Compound & Symmetry & Theory & Remark & Formation enthalpy [eV atom⁻¹] \\
\hline
monoclinic Pb$_6$S$_5$ & #12 & HSE06 hybrid DFT & doubtful: it includes the strain energy of another functional's geometry & -0.41 \\